Computed values

crystal, space group, system, theory, remark, cell volume per atom [Å^3/atom]
Li2Lu2Pd2SiGe, P3m1, 3 + 3 superlattice, SevenNet-0 (machine-learned potential), -, 16.4
PbSnSe2, R3m, -, HSE06, -, 29.6
Ti2Ru3BiSb, R3m, 2 + 2 superlattice, PBEsol, -, 17.0
TaTiNbMo3, P2/m, 1 + 1 superlattice, r2SCAN, -, 16.5
Ru3AsP, P-3m1, 2 + 2 superlattice, r2SCAN, -, 14.5
MnVRh2, P4/mmm, 1 + 1 superlattice, MACE-MPA-0 (machine-learned potential), not the ground state, 14.2
Rb2SrCaP2, P-4m2, -, HSE06, -, 35.2
MnCuCo4Sn2, P4/mmm, 2 + 2 superlattice, vdW-DF2, -, 14.5
ScNbCN, P-3m1, 4 + 4 superlattice, PBEsol, -, 11.1
Sr2CaMgPb2, Pmc21, 1 + 1 superlattice, PBEsol, -, 32.2
Zr2MnZn, P4/mmm, -, MS1, -, 17.3
ZrTiSi, Pma2, 2 + 2 superlattice, PET-MAD-S 1.6 (machine-learned potential), -, 17.8